Simulation summary

rev-vdW-DF2 predicts that Ru(tmm) adsorbed on Ru/Si-terminated CsCl-type RuSi(110) (tmm: trimethylenemethane) has a d(Ru_ads–Si_surf), shortest of 2.32 Å, a shortest Ru_ads–Ru_surf distance of 2.48 Å, a d(C_ads–Ru_surf), shortest of 2.27 Å, a longest intra-adsorbate Ru-C bond length of 2.22 Å and a maximum C–C bond distance in the adsorbate of 1.47 Å.